DFT results

Formula  System  Theory  Remark  Ground-state QTAIM charge of C [e]  Bader charge of C with the core hole (hole charge included) [e]  Adsorbate's uptake of Bader electrons in response to core ionisation (overstates the charge transfer)
amorphous SiO2 bearing 4.1 OH groups per square nanometer  C atom (bonded to H, O and 2 C) of intact adsorbed AlMe2(OiPr), coverage 0.69 per nm²  r2SCAN on r2SCAN+rVV10 geometries  one small patch, and a learned potential made the glass; the surface is metastable, as it has a lower form; at best metastable, as a reacted form is lower  0.50  -0.57  0.11